DFT results

DFT-r2SCAN gives tetragonal Au₂AgZn (P4/mmm) (at 4 GPa) a frequency of the lowest Γ-point optical mode (negative values denote imaginary frequencies) of 64.36 cm-1.
DFT-HSE06 gives tetragonal PdCu₄ (I4/m) an elastic tensor component C33 of 167.3 GPa, an elastic tensor component C44 of 65.60 GPa, a ν_VRH of 0.357, a speed of sound (longitudinal, polycrystalline) of 4.524 km s⁻¹, an aggregate shear-wave velocity VS of 2.133 km s⁻¹ and an elastic Debye temperature θD of 306.7 K.
PBEsol on HSE06 bands + spin-orbit coupling gives trigonal CdZnS₂ (P3m1) a mobility of holes parallel to the basal plane at T = 300 K of 28.68 cm2/V·s, a μh along c at 300 K of 19.05 cm2/V·s, a mean μp within the strained plane at T = 300 K of 28.68 cm2/V·s and a hole mobility perpendicular to the strained plane at 300 K of 19.05 cm2/V·s.
PET-MAD-S 1.6 (machine-learned potential) gives trigonal KLiBe₂As₂ (P3̄m1) a frequency of the lowest Γ-point optical mode (negative values denote imaginary frequencies) of 74.55 cm-1, a lattice thermal conductivity at 300 K, averaged over x, y and z of 7.670 W/m·K, a κL (⊥ c, 300 K) of 10.17 W/m·K, a c-axis lattice thermal conductivity at 300 K of 2.675 W/m·K and a mean κ_lat of the monoisotopic crystal at T = 300 K of 7.738 W/m·K.
DFT-PBEsol predicts that tetragonal AuCu₅Al₂ (I4/mmm) has a theoretical band-gap energy of 0.0 eV.
DFT-PBEsol predicts that monoclinic Ca₂Cu₃Ga (Cm) has a speed of sound (longitudinal, polycrystalline) of 4.357 km s⁻¹, an aggregate shear-wave velocity VS of 2.183 km s⁻¹ and an elastic Debye temperature θD of 276.3 K.
DFT-PBEsol gives antiperovskite Ti₃AlC (+2.4% biaxial strain in the (001) plane, other dimensions held) (remark: without LO-TO splitting) an ω_max(Γ) of 702 cm-1.
vdW-DF-C09 gives rhombohedral BaSnS₃ (R3̄c) (remark: doubtful: the gap is so narrow that the bands may be inverted) a me* of 0.57 m0.
PET-MAD-S 1.6 (machine-learned potential) predicts that rhombohedral Cs₃SbF₆ (R3) has a mean atomic volume of 23 A^3/atom.
DFT-PBEsol predicts that tetragonal CaLaYAg (P4mm) has a mean atomic volume of 29 A^3/atom.
HSE12 gives cubic titanium aluminide (Fd3̄m) a net magnetic moment μ of 1.0 Bohr magnetons per atom.
optB86b-vdW predicts that trigonal beryllium sulfide (P3̄m1) has an energy relative to wurtzite of 126.3 meV atom⁻¹.